optB88-vdW gives Ge₂SbAuTe₅ (P3m1) a DOS near EF (about ±0.2 eV) of 0.587 states/eV per atom.
PBE+D3(BJ) gives BiAuS₂ (P3m1) (lattice fixed to that of AuInS₂) a DOS near EF (about ±0.2 eV) of 0.263 states/eV per atom and an average Fermi velocity of 4.718 10⁵ m/s.
DFT-PBE gives NiCoIrMo (Pmmm) a DOS near EF (about ±0.2 eV) of 1.113 states/eV per atom and an average Fermi velocity of 2.308 10⁵ m/s.
DFT-r2SCAN gives MoTaTiSi₆ (P2) a DOS near EF (about ±0.2 eV) of 0.307 states/eV per atom.